Computed values

Within DFT (PBEsol), Sn4Ge3Si5 (Cm) is found to have a formation energy of 0.19 eV per atom. Within DFT (PBEsol), HfPbO$_2$S (P4/mmm) (at 7.5 GPa) is found to have a volume of 16.3 Å³ per atom.